When Pd6NbSb (space group P4/mmm, No. 123) is calculated with TASK, the density of states within about 0.2 eV of the Fermi level is 0.516 states/eV per atom.

When PtNiSi (space group P3m1) (+2.4% uniaxial strain along [1-100]) is calculated with r²SCAN, the density of states within about 0.2 eV of the Fermi level is 0.380 states/eV per atom, the Drude plasma energy (mean over directions) is 5.374 eV, the resistivity times mean free path, ρλ (mean over directions) is 11.40 10⁻¹⁶ Ω m², the energy relative to the unstrained cell is 4.359 meV/atom and the uniaxial stress, positive in tension is 4.294 GPa.

We ran HSE06 on Pt5Al3 (space group Cmmm) and found that its density of states within about 0.2 eV of the Fermi level is 0.249 states/eV per atom.

We ran SOGGA11 on Al5Ta (space group Amm2, No. 38) and found that its density of states within about 0.2 eV of the Fermi level is 0.380 states/eV per atom, its Drude plasma energy (mean over directions) is 5.261 eV and its resistivity times mean free path, ρλ (mean over directions) is 13.52 10⁻¹⁶ Ω m².

When AuPd3 (space group Pmm2) is calculated with HSE12s, the density of states within about 0.2 eV of the Fermi level is 0.892 states/eV per atom and the mean Fermi velocity is 3.525 10⁵ m/s.

We ran r²SCAN on Sn9Si (space group R3m, No. 160) and found that its density of states within about 0.2 eV of the Fermi level is 0.041 states/eV per atom.

We ran AM05 on Ga2ZrLuLa (space group I-4m2, No. 119) (at 2 GPa) and found that its density of states within about 0.2 eV of the Fermi level is 0.997 states/eV per atom.

We ran PBEsol on Al6CuGe2 (space group P-62m, No. 189) and found that its density of states within about 0.2 eV of the Fermi level is 0.383 states/eV per atom, its elastic constant C11 is 92.62 GPa, its elastic constant C12 is 108.0 GPa, its elastic constant C13 is 54.01 GPa, its elastic constant C33 is 122.8 GPa and its elastic constant C44 is 26.43 GPa.

We ran WC on BaScSn (space group P4/nmm) and found that its density of states within about 0.2 eV of the Fermi level is 1.287 states/eV per atom.

We ran HSE06 on Al2ZnAgCa (space group Imm2, No. 44) (on the lattice of SrAgZnAl2) and found that its density of states within about 0.2 eV of the Fermi level is 0.361 states/eV per atom.

We ran BEEF-vdW on SrMgPtGe2 (space group I-4m2) (+1.5% biaxial strain in the (001) plane) and found that its density of states within about 0.2 eV of the Fermi level is 0.373 states/eV per atom, its energy relative to the unstrained cell is 3.017 meV/atom and its mean in-plane stress, positive in tension is 1.490 GPa.

When SnAuPdZr (space group F-43m, No. 216) is calculated with HSE06, the density of states within about 0.2 eV of the Fermi level is 0.301 states/eV per atom, the mean Fermi velocity is 7.995 10⁵ m/s, the shear modulus (Hill average) is 19.41 GPa, the Young's modulus (Hill average) is 55.72 GPa, the elastic constant C11 is 145.2 GPa and the elastic constant C12 is 142.2 GPa.

We ran vdW-DF2 on Zn2Ag3Ca (space group Cmmm, No. 65) and found that its density of states within about 0.2 eV of the Fermi level is 0.423 states/eV per atom.

When Mo2ZrB2 (space group I4/mmm, No. 139) (on the lattice of ZrV2B2) is calculated with LDA (VWN), the density of states within about 0.2 eV of the Fermi level is 0.290 states/eV per atom.

We ran PBEsol on WHf2Si6 (space group C222, No. 21) and found that its density of states within about 0.2 eV of the Fermi level is 0.227 states/eV per atom, its shear modulus (Hill average) is 132.8 GPa, its Young's modulus (Hill average) is 316.8 GPa, its Poisson's ratio (Hill average) is 0.193, its longitudinal speed of sound in a polycrystal is 6.286 km/s and its transverse speed of sound in a polycrystal is 3.877 km/s.

When AlMo5 (space group Cmmm) is calculated with r2SCAN+SOC, the density of states within about 0.2 eV of the Fermi level is 0.569 states/eV per atom.